AuBaLiS2 (P2/c) by r²SCAN+rVV10 => average Li Bader charge 0.90 e, average Ba Bader charge 1.48 e, average Au Bader charge -0.12 e, average S Bader charge -1.13 e
Cu2ThP2 (P-3m1) by r2SCAN meta-GGA => average Th Bader charge 1.97 e, average Cu Bader charge 0.25 e, average P Bader charge -1.23 e
Na5AsS4Cl2 (Amm2) by r²SCAN+rVV10 => average Na Bader charge 0.87 e, average As Bader charge 1.24 e, average S Bader charge -0.95 e, average Cl Bader charge -0.89 e
MoNa3O3F3 (R3) by r2SCAN meta-GGA => average Na Bader charge 0.90 e, average Mo Bader charge 2.86 e, average O Bader charge -1.05 e, average F Bader charge -0.81 e